DFT results

formula; symmetry; method; result
ZnBeSe2 (zinc beryllium selenide); Pmc21, no. 26; r2SCAN meta-GGA; "electron mass (along c) 0.21 m_e; electron mass (along b) 0.27 m_e; electron mass (along a) 0.32 m_e"
Tl3Cd2NiF9 (thallium cadmium nickel fluoride); P-3m1, no. 164; r2SCAN+U; "electron mass (in the ab plane) 0.64 m_e; electron mass (along c) 0.62 m_e"
RbNaNpO4 (rubidium sodium neptunium oxide); I4mm, no. 107; r2SCAN meta-GGA; electron mass (in the ab plane) 1.6 m_e
Na4ThW4O16 (sodium thorium tungsten oxide); I41/a, no. 88; r2SCAN meta-GGA; "electron mass (in the ab plane) 4.9 m_e; electron mass (along c) 12 m_e"
Tl2CuHgCl6; C2/m; r2SCAN+rVV10; "electron mass (along b) 1.7 m_e; electron mass (at 16° from the normal to the ab plane) 12 m_e"
RbYSe4 (rubidium yttrium selenide); P4/nbm, no. 125; r2SCAN+rVV10; "electron mass (in the ab plane) 0.36 m_e; electron mass (along c) 3.5 m_e"
KNa2AsO4; Pmn21; r2SCAN meta-GGA; "electron mass (along b) 0.47 m_e; electron mass (along c) 0.48 m_e; electron mass (along a) 0.48 m_e"
Ca2MnSb2; Cmc21; r2SCAN+rVV10; "electron mass (along a) 0.22 m_e; electron mass (along b) 0.81 m_e; electron mass (along c) 0.95 m_e"